Calculated properties

[r²SCAN with HSE06 band edges] Ba2MgMoO6 (space group Fm-3m), interstitial H (remark: further charges may be stable): N_unpaired (q = +1) = 0.00, N_unpaired (q = 0) = 1
[r2SCAN] (101̄)-oriented Ca₂InRhO₆ surface (space group P2₁/c), O termination above O, O and Ca₂InRh: Δz of surface O (positive away from the slab center) = -0.22 Å
[r²SCAN with HSE06 band edges] minrecordite CaZn(CO₃)₂, missing O atom (VO): ε(−2/−1) − E_v = 6.07 eV, E_c − ε(−2/−1) = 0.11 eV
[r2SCAN] Nb0.75Mn0.25Rh (space group P4/mmm), random alloy: average sphere-integrated spin moment magnitude per Nb atom = 0.08 Bohr magnetons, average sphere-integrated spin moment magnitude per Mn atom = 3.87 Bohr magnetons, average sphere-integrated spin moment magnitude per Rh atom = 0.06 Bohr magnetons
[r2SCAN] chalcopyrite AgGaSe₂, small electron polaron (remark: no self-trapped carrier was found): stabilisation energy of the self-trapped state = 0.00 eV
[HSE06] (100)-oriented BaCaSn₂O₆ surface (space group Pmn2₁), BaCaO₂ termination above O, from the bulk band edges: VBM depth below vacuum = 5.11 eV
[r2SCAN] α-Ti₃AlC₂, dilute N at the C position (NC): solution energy E_sol at solute saturation = -0.25 eV, solute misfit volume = -2.0 Å³ per solute atom
[HSE06] (001)-oriented ZnGeAsP surface (space group I2₁2₁2₁), half a layer of As termination above ZnGe, from the bulk band edges: VBM depth below vacuum = 5.49 eV
[r2SCAN] baddeleyite (ZrO₂), Cl at the O position (ClO) (remark: the host may rearrange around Cl_O(+3)): ε(+1/+3) − E_v = -0.18 eV
[r²SCAN+rVV10 with HSE06 band edges] Ta6O13(TeO3)2 (space group P63/m), C on O's site, site 12i at 0.06 0.63 0.56, in the growth that favours it most (remark: further charges may be stable): formation energy (charge -2, Fermi level at VBM) = 10.67 eV
[r²SCAN+rVV10 with HSE06 band edges] ordered SrSe₀.₂₅S₀.₇₅ (space group C2/m), missing S atom (VS), 2d site at (0, 0.5, 0.5), at the chemical potential limit giving the lowest defect formation energy (remark: further charges may be stable): formation energy (charge +2, Fermi level at VBM) = -3.85 eV, formation energy (charge +1, Fermi level at VBM) = -2.33 eV, formation energy (charge 0, Fermi level at VBM) = 0.45 eV
[r²SCAN with HSE06 band edges] SrMgF₄ (space group Cmc2₁), O at the F position (OF), Wyckoff position 4a (0, 0.08, 0.57) (remark: further charges may be stable): N_unpaired (q = +2) = 1, N_unpaired (q = +1) = 0.00, N_unpaired (q = 0) = 1, N_unpaired (q = -1) = 0.00
[r2SCAN] Zr₂Ni₂In (space group P4/mbm), neutral missing In atom (VIn), at the In-rich extreme (remark: ends as Ni on In's site beside a vacancy of Ni): formation energy without structural relaxation = 3.26 eV, change in total magnetic moment = 0.0 Bohr magnetons
[r²SCAN+rVV10] (410)-oriented SrZnSb₂ surface (space group Pnma), ZnSb termination above Sr: Δz of surface Sb (positive away from the slab center) = 0.14 Å, Δz of surface Zn (positive away from the slab center) = -0.35 Å
[r²SCAN+rVV10] BaMn2Bi2 (space group I4/mmm), (001) surface, ending in half a plane of Ba over Bi: site-projected magnetic moment of the outermost Mn atoms = 4.24 Bohr magnetons
[HSE06] Zr₃N₄ (space group Pnma), Al at the Zr position (AlZr), 4c position, (x, y, z) = (0.07, 0.25, 0.12): ε(−1/+3) − E_v = 0.38 eV, E_c − ε(−1/+3) = 1.60 eV
[r²SCAN with HSE06 band edges] half-Heusler TbPtSb, Sn at the Sb position (SnSb) (remark: 4f levels left out): ε(−1/0) − E_v = 0.01 eV, E_c − ε(−1/0) = 0.80 eV
[r²SCAN+rVV10 with HSE06 band edges] Bi3InSn2Se8 (space group C2/m), interstitial H: ε(0/+1) − E_v = 0.65 eV, E_c − ε(0/+1) = 0.00 eV
[HSE06] coesite (SiO2) (space group C2/c), interstitial Si: ε(0/+1) − E_v = 4.10 eV, E_c − ε(0/+1) = 3.60 eV, ε(−1/0) − E_v = 6.27 eV, E_c − ε(−1/0) = 1.44 eV, ε(−2/−1) − E_v = 6.72 eV, E_c − ε(−2/−1) = 0.99 eV
[HSE06] AgCdInSe₃ (space group Cm), F at the Se position (FSe), Wyckoff position 2a (0.5, 0, 0.25): ε(0/+1) − E_v = 0.73 eV, E_c − ε(0/+1) = 0.01 eV
[r2SCAN] (100)-oriented Zr₄N₃ surface (space group I4/mmm), Zr₄N₃ termination above Zr₄N₃: direction-averaged surface stress (tensile positive) = 3.8 N/m
[r2SCAN] Ag₆BiF₁₂ (space group P1̄): volume = 15.3 Å^3/atom
[r²SCAN+rVV10 with HSE06 band edges] CuSbS3 (space group R-3), Sb on S's site, in the growth that favours it most (remark: further charges may be stable): formation energy (charge +3, Fermi level at VBM) = 0.98 eV, formation energy (charge +2, Fermi level at VBM) = 1.24 eV, formation energy (charge +1, Fermi level at VBM) = 1.65 eV, formation energy (charge 0, Fermi level at VBM) = 2.42 eV
[r²SCAN+U] LiCoF4 (space group P21/c), (010) surface, ending in F over F and LiCo, from the bulk band edges: VBM depth below vacuum = 9.86 eV
[r²SCAN with HSE06 band edges] ordered In₀.₇₅Al₀.₂₅N (space group Cm), antisite N on the Al sublattice (NAl): zero-phonon line for hole capture in charge state +1 = 1.10 eV, relaxation energy for hole capture in charge state +1 = 0.51 eV, mean phonon energy ħω for hole capture at q = +1 = 66 meV, classical nonradiative hole-trapping barrier (defect charge +1 before capture) = 0.17 eV, peak emission energy E_em for hole capture at charge +1 (if radiative) = 0.59 eV, emission linewidth at 300 K for hole capture by the +1 charge state = 0.47 eV
[r²SCAN with HSE06 band edges] chalcopyrite BeGeP₂, C at the P position (CP), in the growth environment that most promotes this defect: defect formation energy with E_F halfway between the VBM and CBM = 1.89 eV
[r²SCAN with HSE06 band edges] tetragonal SrSnO₃, Sb at the Sn position (SbSn), in the growth environment that most promotes this defect: defect formation energy with E_F halfway between the VBM and CBM = -1.24 eV
[r²SCAN+rVV10 with HSE06 band edges] CuTiPSe₅ (space group P1̄), Se self-interstitial (Seᵢ), in the growth environment that most promotes this defect: defect formation energy with E_F halfway between the VBM and CBM = 1.35 eV
[r²SCAN with HSE06 band edges] Cu₂MgSnSe₄ (space group I4̄), F at the Se position (FSe), in the growth environment that most promotes this defect (remark: further charges may be stable): defect formation energy with E_F halfway between the VBM and CBM = 1.79 eV
[r2SCAN] (100)-oriented TiRhIrZn surface (space group F4̄3m), half a layer of TiZn termination above RhIr: surface energy = 2.83 J/m^2
[r²SCAN+rVV10 with HSE06 band edges] ordered Cd₀.₈₇₅Zn₀.₁₂₅Te (space group F4̄3m), missing Cd atom (VCd), 4a position (0, 0, 0), optimal growth conditions for forming this defect (remark: further charges may be stable): defect formation energy with E_F halfway between the VBM and CBM = 1.01 eV
[r2SCAN] (0001)-oriented Y₆TaO₁₂ surface (space group R3̄), 3 O termination above 3 O and 3 Y: direction-averaged surface stress (tensile positive) = 2.2 N/m